At the DFT-r2SCAN level, the cubic pyrochlore Ca2Nb2O7(111) surface (remark: may be polar) shows a surface energy γ of 1.9 J/m².

At the r2SCAN+rVV10 level, the LiCaMg3N3(10-17) surface (R3m) shows a surface energy γ of 1.3 J/m².

At the r2SCAN+rVV10 level, the Ba2Th5S7(001) surface (I4/mmm) shows a surface energy γ of 0.4 J/m².

At the DFT-r2SCAN level, the SrLa2IrO6(100) surface (P21/c) shows a surface energy γ of 1.1 J/m².

According to DFT-r2SCAN, the (01-11) surface of La2Ti3O9 (P-3c1) has a surface energy γ of 1.2 J/m².

According to DFT-r2SCAN, the Ag9Cu3V4O16(021) surface (P1) (remark: may be polar) has a surface energy γ of 0.5 J/m².

At the DFT-r2SCAN level, the Mo6Cu3Zn2Al13(312) surface (Pmmm) shows a surface energy γ of 1.9 J/m².

At the r2SCAN+D4 level, the (010) surface of LiSiO(OH)3 (Pc) shows a surface energy γ of 0.6 J/m².

According to DFT-r2SCAN, the LaNiSi(101) surface (I41md) (spin-unpolarized) has a surface energy γ of 1.3 J/m².

At the DFT-r2SCAN level, the (10-12) surface of NaSr2(SO4)(SeO4)(OH) (P3121) shows a surface energy γ of 0.5 J/m².

According to r2SCAN+rVV10, the Li2Mg3F8(001) surface (P43212) (remark: perhaps lowered by a distortion) has a surface energy γ of 0.4 J/m².

According to DFT-r2SCAN, the CsAlS2(110) surface (C2/c) has a surface energy γ of 0.1 J/m².

At the DFT-r2SCAN level, the La2NiN(010) surface (Cmcm) (spin-unpolarized) shows a surface energy γ of 0.6 J/m².

At the r2SCAN+rVV10 level, the Zn2GeTe4(102) surface (I-42m) shows a surface energy γ of 0.5 J/m².

At the DFT-r2SCAN level, the Al2Cr2V2O9(0001) surface (P-3c1) (remark: may be polar) shows a surface energy γ of 2.1 J/m².

According to DFT-r2SCAN, the Cu2P(110) surface (Fm-3m) has a surface energy γ of 1.0 J/m².